Task: estimate the DD-PBE0 on HSE06 geometries result for the hydrogen-tantalum pair (Hᵢ–Ta_Hf) in baddeleyite-type hafnia (charge -1, spin 1/2, about C1 symmetry, nucleus: Hf with 7 O at 2.01 to 2.28 Å, 3.9 Å from the atom with the most spin) (remark: hardly checked against measurements for such a metal; the isotropic part lacks core polarization).
Answer: isotropic ¹⁷⁷Hf hyperfine coupling a 7.18 MHz and axial ¹⁷⁷Hf hyperfine coupling b (A∥ = a + 2b) 0.41 MHz